Calculated properties

compound & functional & remark & r(Cl···Si) of the scissile bond in the transition structure [Å] & absolute value of the transition-state imaginary frequency, frozen slab [cm-1] & Bader charge on the adsorbate in the transition state (net) [e] & zero-point energy contribution to the forward activation barrier [eV] \\
\hline
the reaction SiBrCl2* → SiBrCl* + Cl* on Si-terminated ZrSi2(021) (axes c < a < b) & rev-vdW-DF2 & the barrier may be too low, as DFT didn't follow the whole path & 2.75 & 42 & -0.79 & -0.03 \\